Calculated properties

HSE06-D3(BJ)//r2SCAN+rVV10 with a ωB97M-V cluster correction predicts that the reaction O-H* + SiH3(NiPr2) → O-SiH3* + HNiPr2 (first ligand exchange) on dried amorphous SiO2, with strained, exposed Si and 1.4 free OH per nm² (1.45 nm² supercell) (remark: not checked against measurements; one patch of a glass that a learned potential made) has an E_rxn (non-interacting reactants to non-interacting products) of -0.87 eV, a ΔE (separated reactants → adsorbed products, before desorption) of -1.58 eV and an energy required to desorb the gaseous product of 0.72 eV.

r2SCAN+rVV10 gives the reaction O-AlCl2* + H2O → O-AlCl(OH)* + HCl (co-reactant's ligand exchange; following O-H* + AlCl3 → O-AlCl2* + HCl; the grafted Al is bonded to one O and one OH of the surface) on amorphous HfO2 with 6.7 OH per nm² (1.19 nm² cell) (remark: this method missed its lab check on barriers; a lower path may exist; one patch of a glass that a learned potential made; the barrier may be largely the molecule's release from another site) an activation energy from the adsorbed state of 1.19 eV, a transition-state energy relative to the separated reactants of 0.18 eV, a transition-state energy relative to the adsorbed products of 0.22 eV and an overall energy barrier including desorption (largest rise from any state to a subsequent one) of 1.41 eV.

PBEsol on r2SCAN geometries gives one impact of a neutral 50 eV Ar atom on Si(111), with one H on each top Si atom (incident along the normal, aimed at a point 0.1 Å from the highest Si atom, on a line that passes 0.10 Å from H 1.5 Å above the top and 0.10 Å from Si at the top, slab at 0 K, at the moment of the greatest force on the projectile) (remark: not checked against measurements; one trajectory, not a mean) a potential energy relative to the slab at rest and the projectile at infinity of 12.24 eV.